Zr3PtPd2Al3 (P-62m) | PBEsol+DMFT | long-time d-shell moment in the paramagnet (maximum over sites) 0.012 μB | max. instantaneous d moment 0.820 μB | quasiparticle mass renormalization 1.004
ScFeCo2C (P4/mmm) | PBEsol+DMFT | long-time d-shell moment in the paramagnet (maximum over sites) 0.542 μB | max. instantaneous d moment 1.785 μB
ZrCrMo5P4 (Amm2) | PBEsol+DMFT | long-time d-shell moment in the paramagnet (maximum over sites) 1.677 μB | max. instantaneous d moment 2.485 μB
WRh3 (P63/mmc), Mo replacing W, 1 in every 6 substituted | PBEsol+DMFT | long-time d-shell moment in the paramagnet (maximum over sites) 0.087 μB | max. instantaneous d moment 1.796 μB
ordered Ta0.75Nb0.25Co2Al (Pm-3m) | PBEsol+DMFT | long-time d-shell moment in the paramagnet (maximum over sites) 0.490 μB | max. instantaneous d moment 1.704 μB | quasiparticle mass renormalization 1.890
cubic Mg2Si, Co replacing Mg, 1 in every 16 substituted | PBEsol+DMFT | long-time d-shell moment in the paramagnet (maximum over sites) 1.643 μB | max. instantaneous d moment 1.950 μB
VW4CN4 (P3m1) | PBEsol+DMFT | long-time d-shell moment in the paramagnet (maximum over sites) 0.090 μB | max. instantaneous d moment 1.714 μB
T′-La2CuO4 (I4/mmm), Au substituting for Cu, 1 in 5 | PBEsol+DMFT | long-time d-shell moment in the paramagnet (maximum over sites) 0.068 μB | max. instantaneous d moment 0.598 μB
FeCo4Pt5 (Pmmm) | PBEsol+DMFT | long-time d-shell moment in the paramagnet (maximum over sites) 2.704 μB | max. instantaneous d moment 2.904 μB
MoReSe4 (Pmmn), ultrathin sheet, 1 ML | PBEsol+DMFT | long-time d-shell moment in the paramagnet (maximum over sites) 0.107 μB | max. instantaneous d moment 1.762 μB | quasiparticle mass renormalization 1.042
BaLaNiRuO6 (I-4), Ga replacing Ru, 1 in every 4 substituted | PBEsol+DMFT | long-time d-shell moment in the paramagnet (maximum over sites) 2.402 μB | max. instantaneous d moment 2.711 μB
La2RhCo3As4 (C222) | PBEsol+DMFT | long-time d-shell moment in the paramagnet (maximum over sites) 0.587 μB | max. instantaneous d moment 1.509 μB